C diffusion along the Cu(111)/Ru(0001) coincidence interface, heterointerface cell of 13:12 surface cells at 16.1°, Ru lattice strained to fit by -2.7% and -2.7% by RPBE (remark: the same calculation in r2SCAN missed its lab check; an idealized interface) => interstitial C energy relative to the most stable C site there 0.00 eV
C diffusion along the coincidence interface of Cu(111) with two sheets of graphene, 12:13 surface unit cell match, twist angle 16.1°, graphene strain -1.5% and -1.5% by RPBE+D4 (remark: the same calculation in r2SCAN missed its lab check; an idealized interface; its electronic state is unsure; its dispersion energy is unsure) => interstitial C energy relative to the most stable C site there 0.00 eV